{"formula": "monoclinic HfO₂", "sg": "P2₁/c, no. 14", "case": "interstitial oxygen, charge -1, spin 1/2, about C1 symmetry, nucleus: O with 3 Hf at 2.04 to 2.14 Å, 2.51 Å from the atom with the most spin", "xc": "HSE06", "remark": "this charge is never the stable one", "isotropic hyperfine parameter a for ¹⁷O [MHz]": -8.56, "uniaxial hyperfine constant b of the oxygen-17 nucleus (A∥ = a + 2b) [MHz]": -5.92, "CQ(¹⁷O) [MHz]": 1.05, "EFG asymmetry parameter η": 0.80, "integrated spin magnetization in the atom's Voronoi volume [electrons]": 0.032, "s-orbital spin population in the atom's PAW sphere [electrons]": 0.001}
{"formula": "alpha-quartz SiO2", "sg": "P3221", "case": "Ge on Si's site next to Ge on Si's site, charge -1, spin 1/2, about C1 symmetry, nucleus: O with 1 Si at 1.58 Å and 1 Ge at 1.80 Å, 1.8 Å from the atom with the most spin", "xc": "r2SCAN on HSE06 geometries", "remark": "this charge is never the stable one; in a test radical the isotropic part was over 25% off the all-electron value", "isotropic hyperfine parameter a for ¹⁷O [MHz]": -50.8, "uniaxial hyperfine constant b of the oxygen-17 nucleus (A∥ = a + 2b) [MHz]": -3.05}
{"formula": "MgO", "sg": "Fm-3m, no. 225", "case": "nitrogen on the oxygen site, charge +1, spin 1, about D3d symmetry, nucleus: O with 6 Mg at 2.08 to 2.11 Å, 2.98 Å from the atom with the most spin, mean of 6 alike", "xc": "HSE06", "isotropic hyperfine parameter a for ¹⁷O [MHz]": 0.09, "uniaxial hyperfine constant b of the oxygen-17 nucleus (A∥ = a + 2b) [MHz]": -1.31, "CQ(¹⁷O) [MHz]": 0.22, "EFG asymmetry parameter η": 0.57, "integrated spin magnetization in the atom's Voronoi volume [electrons]": 0.011, "spin-up minus spin-down p occupation in the atom's PAW sphere [electrons]": 0.010}
{"formula": "β-Ga₂O₃", "case": "fluorine on the oxygen site adjacent to a vacancy on the gallium sublattice, charge +1, spin 3/2, on the Ga site with 4 O at a mean 1.84 Å and the O site with 3 Ga at a mean 1.91 Å, about Cs symmetry, nucleus: O with 3 Ga at 1.85 to 1.96 Å, 2.53 Å from the atom with the most spin, mean of 2 alike", "xc": "PBEsol on HSE06 geometries", "remark": "the ground state is unsure", "isotropic hyperfine parameter a for ¹⁷O [MHz]": -6.68, "uniaxial hyperfine constant b of the oxygen-17 nucleus (A∥ = a + 2b) [MHz]": -8.85, "CQ(¹⁷O) [MHz]": 2.98, "integrated spin magnetization in the atom's Voronoi volume [electrons]": 0.162}
{"formula": "anatase TiO₂", "case": "iron on the titanium site, charge +2, spin 2, about Cs symmetry, nucleus: O with 3 Ti at 1.91 to 2.00 Å, 4.28 Å from the atom with the most spin, mean of 2 alike", "xc": "HSE06", "remark": "a lower, rearranged state exists", "isotropic hyperfine parameter a for ¹⁷O [MHz]": -1.66, "uniaxial hyperfine constant b of the oxygen-17 nucleus (A∥ = a + 2b) [MHz]": -1.33, "CQ(¹⁷O) [MHz]": -1.15, "EFG asymmetry parameter η": 0.83, "integrated spin magnetization in the atom's Voronoi volume [electrons]": 0.027, "s-orbital spin population in the atom's PAW sphere [electrons]": 0.001}
{"formula": "theta-Al₂O₃", "case": "vacancy on the aluminum sublattice adjacent to a vacancy on the oxygen sublattice, charge +2, spin 3/2, on the Al site with 4 O at a mean 1.77 Å and the O site with 3 Al at a mean 1.83 Å, about Cs symmetry, nucleus: O with 2 Al at 1.90 to 1.91 Å, with the most spin", "xc": "r2SCAN on HSE06 geometries", "remark": "the ground state is unsure; in a test radical the isotropic part was over 25% off the all-electron value", "isotropic hyperfine parameter a for ¹⁷O [MHz]": -34.3, "uniaxial hyperfine constant b of the oxygen-17 nucleus (A∥ = a + 2b) [MHz]": -42.9}
{"formula": "InGaZnO4", "sg": "P2/m", "case": "Zn on Ga's site next to Zn on Ga's site, Ga and Zn ordered in rows, charge 0, spin 1, about C2h symmetry, nucleus: O with 3 Zn at 2.01 to 2.04 Å, with the most spin, mean of 2 alike", "xc": "DD-PBE0 on HSE06 geometries", "isotropic hyperfine parameter a for ¹⁷O [MHz]": -26.4, "uniaxial hyperfine constant b of the oxygen-17 nucleus (A∥ = a + 2b) [MHz]": -60.2, "CQ(¹⁷O) [MHz]": -13.3, "integrated spin magnetization in the atom's Voronoi volume [electrons]": 0.824}
{"formula": "HfSiO4", "sg": "I41/amd", "case": "Ge on Hf's site, charge -1, spin 1/2, about C2v symmetry, nucleus: O with 1 Si at 1.60 Å and 1 Hf at 2.01 Å, 2.64 Å from the atom with the most spin, mean of 2 alike", "xc": "r2SCAN on HSE06 geometries", "remark": "this charge is never the stable one; in a test radical the isotropic part was over 25% off the all-electron value", "isotropic hyperfine parameter a for ¹⁷O [MHz]": -12.4, "uniaxial hyperfine constant b of the oxygen-17 nucleus (A∥ = a + 2b) [MHz]": -4.44}
{"formula": "zircon-type ZrSiO₄", "case": "vacancy on the zirconium sublattice, charge -3, spin 1/2, about Cs symmetry, nucleus: O with 1 Si at 1.61 Å and 2 Zr at 2.15 to 2.30 Å, 2.73 Å from the atom with the most spin, mean of 2 alike", "xc": "HSE06", "remark": "this charge is never the stable one; the state is in doubt", "isotropic hyperfine parameter a for ¹⁷O [MHz]": -1.21, "uniaxial hyperfine constant b of the oxygen-17 nucleus (A∥ = a + 2b) [MHz]": -4.37, "CQ(¹⁷O) [MHz]": -2.79, "EFG asymmetry parameter η": 0.89, "integrated spin magnetization in the atom's Voronoi volume [electrons]": 0.022, "spin-up minus spin-down p occupation in the atom's PAW sphere [electrons]": 0.020}
{"formula": "hexagonal La₂O₃", "sg": "P-3m1, no. 164", "case": "interstitial hydrogen adjacent to interstitial oxygen, charge 0, spin 1/2, about Cs symmetry, nucleus: O with 1 O at 2.02 Å and 4 La at 2.32 to 2.54 Å, with the most spin", "xc": "HSE06", "remark": "this charge is never the stable one", "isotropic hyperfine parameter a for ¹⁷O [MHz]": -101, "uniaxial hyperfine constant b of the oxygen-17 nucleus (A∥ = a + 2b) [MHz]": -81.0, "CQ(¹⁷O) [MHz]": -7.59, "EFG asymmetry parameter η": 0.14, "integrated spin magnetization in the atom's Voronoi volume [electrons]": 0.501, "s-orbital spin population in the atom's PAW sphere [electrons]": 0.015}
{"formula": "monoclinic ZrO2", "sg": "P21/c", "case": "Ti on Zr's site, charge +1, spin 1/2, about C1 symmetry, nucleus: O with 1 Ti at 2.07 Å and 2 Zr at 2.26 to 2.30 Å, with the most spin", "xc": "r2SCAN on HSE06 geometries", "remark": "a lower, rearranged state exists; in a test radical the isotropic part was over 25% off the all-electron value", "isotropic hyperfine parameter a for ¹⁷O [MHz]": -88.4, "uniaxial hyperfine constant b of the oxygen-17 nucleus (A∥ = a + 2b) [MHz]": -110}
{"formula": "bixbyite In₂O₃", "case": "manganese on the indium site, charge +1, spin 3/2, on the In site with 6 O at a mean 2.18 Å, about S6 symmetry, nucleus: O with 4 In at 2.12 to 2.24 Å, 4.06 Å from the atom with the most spin, mean of 6 alike", "xc": "PBEsol on HSE06 geometries", "isotropic hyperfine parameter a for ¹⁷O [MHz]": -1.38, "uniaxial hyperfine constant b of the oxygen-17 nucleus (A∥ = a + 2b) [MHz]": -0.38, "CQ(¹⁷O) [MHz]": -1.37, "integrated spin magnetization in the atom's Voronoi volume [electrons]": 0.010}